Calculated properties

low-density a-InGaZnO₄ (ρ = 5.53 g/cm³), O vacancy holding two H (charge +1; as two H on metals; the missing O was bonded to 1 Ga and 2 Zn; nearest metals Zn at 1.8 Å, Ga at 2.2 Å, Zn at 2.5 Å, Zn at 3.3 Å and Ga at 3.7 Å)
functional: HSE06 on r2SCAN geometries
remark: not checked against measurements; a learned potential made the glass; the structure isn't a minimum in HSE06; this form is never the stable one in HSE06
standard deviation of the whole ESR pattern from In, Ga and H hyperfine splittings: 12.4 mT
standard deviation of the whole ESR pattern from In, Ga and H hyperfine splittings (without the nucleus that adds most): 6.7 mT
participation ratio of the spin (as a share of a cell of about 170 atoms): 0.057